Calculated properties

GGA-PBE predicts that Na2CdSi [F-43m] has a lattice parameter a of 6.967 angstrom, a volumetric mass density of 3.663 g/cm³, a nearest-neighbor distance averaged over all atoms of 3.017 angstrom and a min. internuclear distance of 3.017 angstrom.

r²SCAN predicts that a cadmium-for-sodium substitution (Cd_Na) in YNaS2 [R-3m] (sublattice concentration 1/7) has a lattice parameter a of 3.954 angstrom, a cell length c of 19.84 angstrom, an average nearest-neighbor distance at the 6-coordinate dopant site of 2.838 angstrom and a relative change in mean atomic volume of -0.787 %.

GGA-PBEsol predicts that ordered Cd0.5Zn0.5Te [P3m1] has a lattice parameter a of 4.423 angstrom and a cell length c of 14.65 angstrom.

GGA-PBEsol predicts that an arsenic-for-germanium substitution (As_Ge) in ordered Si0.5Ge0.5 [R-3m] (sublattice concentration 1/14) has a lattice parameter a of 3.925 angstrom, a cell length c of 19.26 angstrom, an average nearest-neighbor distance at the 4-coordinate dopant site of 2.460 angstrom and a relative change in mean atomic volume of -0.149 %.